HSE gives CsPaO<sub>3</sub> (space group Pm-3m) an average volume per atom of 17.2 Å3/atom. r²SCAN+U predicts that Cu<sub>3</sub>Mn<sub>3</sub>O<sub>8</sub> (space group P4<sub>3</sub>2<sub>1</sub>2) has a crystal density of 5.61 g/cm³ and a formation energy with respect to competing phases of 9 meV per atom.